First-principles data

- substitutional F at the O site in amorphous InGaZnO₄ quenched at 270 K/ps, at an O site originally bonded to Zn at 1.93 Å, In at 2.06 Å, In at 2.13 Å: HSE06 (relaxed in HSE06) (remark: a learned potential made the glass; not checked against measurements; one site in one model) Fermi level, counted upwards from the conduction band minimum, at which the ion takes two electrons and parts into a neutral O vacancy and a distant ion (charge +1) 0.76 eV